1. magnesium germanium nitride (#156): PET-OMat-S+D3(BJ) (machine-learned potential) Hill-averaged shear modulus GH 72.94 GPa, Young's modulus (Voigt–Reuss–Hill average) 185.1 GPa, elastic stiffness c11 240.4 GPa, elastic stiffness c12 95.14 GPa, elastic stiffness c13 57.72 GPa, elastic stiffness c33 299.2 GPa
2. gallium aluminum phosphide GaAlP2 (#156): PBEsol Hill-averaged shear modulus GH 47.87 GPa, Young's modulus (Voigt–Reuss–Hill average) 121.1 GPa, elastic stiffness c11 155.8 GPa, elastic stiffness c12 57.02 GPa, elastic stiffness c13 41.03 GPa
3. gallium aluminum antimonide GaAl2Sb3 (#119): PBEsol Hill-averaged shear modulus GH 29.52 GPa, Young's modulus (Voigt–Reuss–Hill average) 74.71 GPa, elastic stiffness c11 97.70 GPa, elastic stiffness c12 22.16 GPa, elastic stiffness c13 39.39 GPa
4. CuPt-ordered Ga2PAs: PBEsol Hill-averaged shear modulus GH 48.10 GPa, Young's modulus (Voigt–Reuss–Hill average) 119.4 GPa, elastic stiffness c11 149.4 GPa, elastic stiffness c12 45.16 GPa, elastic stiffness c13 36.06 GPa
5. CsCl-type cobalt monosilicide (#221): PBE (remark: doubtful: the cell is unstable against strain in DFT) Hill-averaged shear modulus GH 31.04 GPa, Young's modulus (Voigt–Reuss–Hill average) 88.63 GPa, elastic stiffness c11 215.9 GPa, elastic stiffness c12 198.9 GPa, elastic stiffness c44 68.05 GPa, Poisson's ratio (Voigt–Reuss–Hill average) 0.428
6. Zr2N2O (I4/mmm): r2SCAN Hill-averaged shear modulus GH 40.84 GPa, Young's modulus (Voigt–Reuss–Hill average) 112.8 GPa, Poisson's ratio (Voigt–Reuss–Hill average) 0.381, longitudinal sound speed in the polycrystalline material 7.087 km s⁻¹, transverse wave speed cT in a polycrystalline solid 3.111 km s⁻¹
7. indium aluminum oxide InAlO3 (#12): MACE-MPA-0 (machine-learned potential) Hill-averaged shear modulus GH 64.91 GPa, Young's modulus (Voigt–Reuss–Hill average) 168.9 GPa, Poisson's ratio (Voigt–Reuss–Hill average) 0.301, longitudinal sound speed in the polycrystalline material 6.639 km s⁻¹, transverse wave speed cT in a polycrystalline solid 3.542 km s⁻¹, elastic Debye temperature θD 512.0 K
8. iridium platinum nickel germanide Ir2PtNiGe4 (#6): PET-OMat-S (machine-learned potential) Hill-averaged shear modulus GH 67.37 GPa, Young's modulus (Voigt–Reuss–Hill average) 176.2 GPa, Poisson's ratio (Voigt–Reuss–Hill average) 0.308, longitudinal sound speed in the polycrystalline material 4.440 km s⁻¹, transverse wave speed cT in a polycrystalline solid 2.340 km s⁻¹, elastic Debye temperature θD 311.3 K
9. cubic cesium lead fluoride (#221): PET-MAD-S 1.6 (machine-learned potential) Hill-averaged shear modulus GH 16.73 GPa, Young's modulus (Voigt–Reuss–Hill average) 44.45 GPa, elastic stiffness c11 93.79 GPa, elastic stiffness c12 17.98 GPa, elastic stiffness c44 8.97 GPa, Poisson's ratio (Voigt–Reuss–Hill average) 0.329
10. magnesium cadmium zinc sulfide Mg2CdZn2S5 (#44): MACE-MPA-0 (machine-learned potential) Hill-averaged shear modulus GH 22.36 GPa, Young's modulus (Voigt–Reuss–Hill average) 59.67 GPa, Poisson's ratio (Voigt–Reuss–Hill average) 0.335, longitudinal sound speed in the polycrystalline material 5.194 km s⁻¹, transverse wave speed cT in a polycrystalline solid 2.590 km s⁻¹, elastic Debye temperature θD 306.3 K
11. barium hafnium tin oxide Ba3HfSnO7 (#107): MACE-MPA-0 (machine-learned potential) Hill-averaged shear modulus GH 63.92 GPa, Young's modulus (Voigt–Reuss–Hill average) 162.4 GPa, elastic stiffness c11 215.4 GPa, elastic stiffness c12 61.73 GPa, elastic stiffness c13 72.64 GPa, elastic stiffness c33 214.4 GPa
12. InGaAsBi (#25): PBE Hill-averaged shear modulus GH 19.08 GPa, Young's modulus (Voigt–Reuss–Hill average) 49.51 GPa